DFT results

Compound & Space group & Case & Theory & Remark & Highest-frequency Γ mode without LO–TO splitting [1/cm] \\
\hline
LaAg4Si2 & I4/mmm & - & PET-OMat-S (machine-learned potential) & without LO-TO splitting & 189 \\
CoI3 & R-3 & at 3 GPa & rVV10 & without LO-TO splitting & 232 \\
Au2ZnSiO4 & I-4 & on the lattice of Ag2ZnSiO4 & r2SCAN meta-GGA & without LO-TO splitting & 893 \\
MoPt$_2$ & Immm, no. 71 & - & PET-OMAD-S (machine-learned potential) & without LO-TO splitting & 187 \\
Mn$_4$CP & I422, no. 97 & on the lattice of Mn4BC & DFT (PBEsol) & without LO-TO splitting & 621 \\
MgY$_2$ScAs & P4/mmm, no. 123 & - & SevenNet-0 (machine-learned potential) & without LO-TO splitting & 377 \\
WReS$_3$Te & P3m1, no. 156 & - & rVV10 & without LO-TO splitting & 405 \\
tungsten digermanide (WGe$_2$) & P6$_2$22, no. 180 & on the lattice of CrGe2 & HSE06 hybrid DFT & without LO-TO splitting & 310 \\